Calculated properties

MACE-MPA-0 (machine-learned potential) run on scandium vanadium oxide Sc2V3O8 (C2/m, #12) (remark: without LO-TO splitting) finished: maximum zone-center phonon frequency (no LO-TO splitting) = 651 cm^-1
SevenNet-0 (machine-learned potential) run on TiVO4 (Pmma) (remark: without LO-TO splitting) finished: maximum zone-center phonon frequency (no LO-TO splitting) = 571 cm^-1
DFT (PBEsol) run on ordered Cd0.2Hg0.4Zn0.4Se (I-4m2, #119) (remark: without LO-TO splitting) finished: maximum zone-center phonon frequency (no LO-TO splitting) = 211 cm^-1
PET-OMAD-S (machine-learned potential) run on barium silver antimonide BaAg3Sb2 (C2/m, #12) (remark: without LO-TO splitting) finished: maximum zone-center phonon frequency (no LO-TO splitting) = 159 cm^-1
DFT (PBEsol) run on Pt4Cu5Ge (P-1) (remark: without LO-TO splitting) finished: maximum zone-center phonon frequency (no LO-TO splitting) = 233 cm^-1
PET-OMat-S (machine-learned potential) run on Mn-Fe-Co compound MnFe2Co (Pmm2, #25) (remark: without LO-TO splitting) finished: maximum zone-center phonon frequency (no LO-TO splitting) = 310 cm^-1
DFT (PBEsol) run on Ba-Pd-Ni-Ga compound BaPdNiGa (R3m, #160) (remark: without LO-TO splitting) finished: maximum zone-center phonon frequency (no LO-TO splitting) = 224 cm^-1
PET-OMAD-S+D3(BJ) (machine-learned potential) run on hafnium indium sulfide Hf6In2S (Fm-3m, #225) (remark: without LO-TO splitting) finished: maximum zone-center phonon frequency (no LO-TO splitting) = 448 cm^-1
DFT (PBEsol) run on Y-Ru-In compound Y3Ru2In (P4/mmm, #123) (remark: without LO-TO splitting) finished: maximum zone-center phonon frequency (no LO-TO splitting) = 215 cm^-1
PET-OMAD-S (machine-learned potential) run on zirconium niobium carbide Zr2Nb2C3 (C2/m, #12) (remark: without LO-TO splitting) finished: maximum zone-center phonon frequency (no LO-TO splitting) = 643 cm^-1
MACE-MPA-0 (machine-learned potential) run on Cr-Ru compound CrRu2 (Pnma, #62) (remark: without LO-TO splitting) finished: maximum zone-center phonon frequency (no LO-TO splitting) = 243 cm^-1
DFT (PBEsol) run on Ba-Zn-Al compound BaZn2Al (R-3m, #166) (remark: without LO-TO splitting) finished: maximum zone-center phonon frequency (no LO-TO splitting) = 286 cm^-1
PET-MAD-S 1.6 (machine-learned potential) run on In6P2As3Sb (P2/m, #10) (remark: without LO-TO splitting) finished: maximum zone-center phonon frequency (no LO-TO splitting) = 201 cm^-1
DFT (PBEsol) run on CoNiW2P4 (P-3m1) (remark: without LO-TO splitting) finished: maximum zone-center phonon frequency (no LO-TO splitting) = 401 cm^-1
PET-OMat-S (machine-learned potential) run on ordered Nb2BSn0.5Ge0.5 (P-6m2, #187) (remark: without LO-TO splitting) finished: maximum zone-center phonon frequency (no LO-TO splitting) = 626 cm^-1
MACE-MPA-0 (machine-learned potential) run on WRu5Al4 (P4/mmm) (remark: without LO-TO splitting) finished: maximum zone-center phonon frequency (no LO-TO splitting) = 327 cm^-1